Sc₂Co₃Ga(101̄0) slab [P6₃/mmc], thickness t = 8.6 Å
functional: r2SCAN+rVV10
work function Φ: 3.63 eV

AuNi₅Te₈ [I4̄m2], platinum at the nickel position (4-fold site), 1 of 10 replaced
functional: MS1
remark: doubtful: it includes the strain energy of another functional's geometry
substitution energy E_sub: -0.48 eV

Pd₉In₂Sb [P4/mmm], cadmium at the indium position, 1 of 8 replaced
functional: r2SCAN+SOC
remark: doubtful: it includes the strain energy of another functional's geometry
substitution energy E_sub: 0.81 eV

RhSbSe [P213], Sn substituting for Sb, 1 in 16
functional: TPSS
remark: doubtful: it includes the strain energy of another functional's geometry
substitution energy E_sub: 0.56 eV

SrMg₂P₂(112̄0) slab [P3̄m1], thickness t = 10.7 Å
functional: PBEsol
calculated E_gap: 1.34 eV

TaV₅C₆(010) slab [C2/m], thickness t = 13.3 Å
functional: WC
remark: doubtful: it includes the strain energy of another functional's geometry
surface energy γ: 3.26 J m⁻²

SrPO₃F [P2₁/c], hydrogen at the fluorine position, 1 of 4 replaced
functional: HSE06
substitution energy E_sub: 3.73 eV

VMo(111) slab [Fd3̄m], thickness t = 10.5 Å
functional: PBEsol
calculated E_gap: 0.00 eV

Hf₂Pd [Fd3̄m], neutral nitrogen interstitial, 24-atom host supercell, Hf-rich regime
functional: PBEsol
energy of formation: -4.47 eV

HfIr₂Ga [Fmmm]
functional: PBEsol
Debye temperature from elastic wave velocities: 317.3 K

Ca2CuFeO3S, (100) film, about 8 Å thick
functional: PBEsol
calculated E_gap: 0.00 eV

SrCuBi [P-6m2], (11-20) surface, 18.2 Å film
functional: PBEsol
work function Φ: 3.48 eV

In2Ga3Al3P8 [Pm]
functional: DD-r2SCANH
calculated widest band gap in the vicinity of the Fermi level: 2.326 eV
calculated energy gap between occupied and unoccupied states: 2.326 eV

ZnSiO3 [Pnc2], (010) surface, 10.8 Å film
functional: HSE06
avg. NN distance rNN: 1.753 Å
slab thickness between the outermost nuclei: 10.60 Å
smallest interatomic separation: 1.597 Å

PtSnTa₂Se₈ [P3m1], neutral vacancy on the tantalum sublattice (site 1 of 2), 36-atom cell, chemical potentials of the pure elements
functional: PET-OMat-S (machine-learned potential)
remark: doubtful: it includes the strain energy of another functional's geometry
energy of formation: 2.88 eV

BaZn₅ [Cmcm], lanthanum at the barium position, 1 of 4 replaced
functional: PBEsol
electronic density of states near the Fermi level (within about 0.4 eV): 0.379 states/eV per atom